Computed values

| Compound | Space group | Functional | net magnetic moment μ [μB per atom] |
|---|---|---|---|
| OsRuYSb | P4/nmm | r²SCAN+rVV10 | 0.00 |
| CuAgTl2I4 | I-42m | DFT (r2SCAN) | 0.00 |
| PdTe | R-3m | vdW-DF-cx | 0.00 |
| GaMg2RbF6 | R3m | DFT (r2SCAN) | 0.00 |